[a calculation of effective masses (r²SCAN on HSE06's structure, without spin-orbit coupling)] Ca3PbO4 (Pm-3m, cubic): hole effective mass in the lightest direction = 0.15 m_e, maximum eigenvalue of the hole effective-mass tensor = 0.15 m_e, energy separation to the next band at the valence band maximum = 3.00 eV, smallest vertical gap to the next band up among states near the conduction band edge = 0.00 eV, smallest energy separation to the next band among states near the valence band maximum = 3.00 eV, average effective mass of the heavier carrier (r2SCAN) = 0.78 m_e
[a calculation of effective masses (r²SCAN on HSE06's structure, without spin-orbit coupling)] PbCl2-type ThS2 (Pnma, orthorhombic): hole effective mass in the lightest direction = 0.48 m_e, maximum eigenvalue of the hole effective-mass tensor = 1.15 m_e, energy separation to the next band at the valence band maximum = 0.11 eV, smallest vertical gap to the next band up among states near the conduction band edge = 0.66 eV, smallest energy separation to the next band among states near the valence band maximum = 0.05 eV
[r²SCAN+D4] Ge2Te3I4 (P-3m1, trigonal): hole effective mass in the lightest direction = 0.59 m_e, energy separation to the next band at the valence band maximum = 0.61 eV, average in-plane m_e* = 0.16 m_e
[a calculation of effective masses (r²SCAN on HSE06's structure, without spin-orbit coupling)] NaNbO2 (P-6m2, hexagonal): hole effective mass in the lightest direction = 0.64 m_e, maximum eigenvalue of the hole effective-mass tensor = 1.05 m_e, hole density-of-states effective mass = 0.73 m_e, energy separation to the next band at the valence band maximum = 3.00 eV, smallest energy separation to the next band among states near the valence band maximum = 3.00 eV
[a calculation of effective masses (r²SCAN on HSE06's structure, without spin-orbit coupling)] monoclinic Ba2BiTaO6: hole effective mass in the lightest direction = 0.41 m_e, maximum eigenvalue of the hole effective-mass tensor = 0.49 m_e, energy separation to the next band at the valence band maximum = 1.71 eV, smallest vertical gap to the next band up among states near the conduction band edge = 0.27 eV, smallest energy separation to the next band among states near the valence band maximum = 1.47 eV
[a calculation of effective masses (r²SCAN on HSE06's structure, without spin-orbit coupling)] BaYCuTe3 (Cmcm, orthorhombic): hole effective mass in the lightest direction = 0.32 m_e, maximum eigenvalue of the hole effective-mass tensor = 0.95 m_e, hole density-of-states effective mass = 0.60 m_e, minimum same-k energy spacing between the topmost valence band and the next near the valence band maximum = 0.05 eV, smallest energy separation to the next band among states near the valence band maximum = 0.00 eV
[a calculation of effective masses (r²SCAN on HSE06's structure, without spin-orbit coupling)] GaSiS (R-3m, rhombohedral): hole effective mass in the lightest direction = 0.32 m_e, energy separation to the next band at the valence band maximum = 0.00 eV, smallest vertical gap to the next band up among states near the conduction band edge = 0.94 eV, smallest energy separation to the next band among states near the valence band maximum = 0.00 eV
[a calculation of effective masses (r²SCAN on HSE06's structure, without spin-orbit coupling)] SrGeO3 (Pm-3m): hole effective mass in the lightest direction = 1.71 m_e, maximum eigenvalue of the hole effective-mass tensor = 1.71 m_e, energy separation to the next band at the valence band maximum = 0.00 eV, smallest vertical gap to the next band up among states near the conduction band edge = 5.00 eV, smallest energy separation to the next band among states near the valence band maximum = 0.00 eV
[a calculation of effective masses (r²SCAN on HSE06's structure, without spin-orbit coupling)] AgTaO3 (P4/mbm): hole effective mass in the lightest direction = 1.10 m_e, maximum eigenvalue of the hole effective-mass tensor = 1.68 m_e, energy separation to the next band at the valence band maximum = 0.00 eV, smallest vertical gap to the next band up among states near the conduction band edge = 0.00 eV, smallest energy separation to the next band among states near the valence band maximum = 0.00 eV
[a calculation of effective masses (r²SCAN on HSE06's structure, without spin-orbit coupling)] NaMg3SiAs (P4/nmm, tetragonal): hole effective mass in the lightest direction = 0.35 m_e, maximum eigenvalue of the hole effective-mass tensor = 4.88 m_e, energy separation to the next band at the valence band maximum = 0.00 eV, smallest vertical gap to the next band up among states near the conduction band edge = 0.39 eV, smallest energy separation to the next band among states near the valence band maximum = 0.00 eV, energy of the lowest opposite-spin conduction state above the conduction band minimum = 0.00 eV
[a calculation of effective masses (r²SCAN on HSE06's structure, without spin-orbit coupling)] Ra2LaTaO6 (R-3, rhombohedral): hole effective mass in the lightest direction = 3.01 m_e, maximum eigenvalue of the hole effective-mass tensor = 3.50 m_e, energy separation to the next band at the valence band maximum = 0.24 eV, smallest vertical gap to the next band up among states near the conduction band edge = 0.42 eV, smallest energy separation to the next band among states near the valence band maximum = 0.00 eV
[a calculation of effective masses (r²SCAN on HSE06's structure, without spin-orbit coupling)] BaTeO3 (P2_1/m, monoclinic): hole effective mass in the lightest direction = 0.55 m_e, maximum eigenvalue of the hole effective-mass tensor = 13.11 m_e, energy separation to the next band at the valence band maximum = 0.02 eV, smallest vertical gap to the next band up among states near the conduction band edge = 1.05 eV, smallest energy separation to the next band among states near the valence band maximum = 0.00 eV
[r²SCAN+rVV10] SrZn2P2 (P-3m1): hole effective mass in the lightest direction = 0.29 m_e, maximum eigenvalue of the hole effective-mass tensor = 0.69 m_e, hole density-of-states effective mass = 0.72 m_e, energy separation to the next band at the valence band maximum = 0.00 eV, smallest energy separation to the next band among states near the valence band maximum = 0.00 eV, energy separation between the VBM and the opposite-spin valence band edge = 0.00 eV
[a calculation of effective masses (r²SCAN on HSE06+D3's structure, without spin-orbit coupling)] GaTeCl (Pnnm, orthorhombic): hole effective mass in the lightest direction = 0.21 m_e, maximum eigenvalue of the hole effective-mass tensor = 2.35 m_e, energy separation to the next band at the valence band maximum = 0.17 eV, smallest vertical gap to the next band up among states near the conduction band edge = 0.00 eV, smallest energy separation to the next band among states near the valence band maximum = 0.00 eV
[a calculation of effective masses (r²SCAN on HSE06's structure, without spin-orbit coupling)] Sr2BiTaO6 (P-1, triclinic): hole effective mass in the lightest direction = 0.69 m_e, maximum eigenvalue of the hole effective-mass tensor = 1.74 m_e, energy separation to the next band at the valence band maximum = 0.04 eV, smallest vertical gap to the next band up among states near the conduction band edge = 0.24 eV, smallest energy separation to the next band among states near the valence band maximum = 0.00 eV, energy of the lowest opposite-spin conduction state above the conduction band minimum = 0.00 eV
[a calculation of effective masses (r²SCAN on HSE06+D3's structure, without spin-orbit coupling)] Zn2SeBr2 (P-4m2): hole effective mass in the lightest direction = 0.66 m_e, energy separation to the next band at the valence band maximum = 0.00 eV, smallest vertical gap to the next band up among states near the conduction band edge = 0.86 eV, smallest energy separation to the next band among states near the valence band maximum = 0.00 eV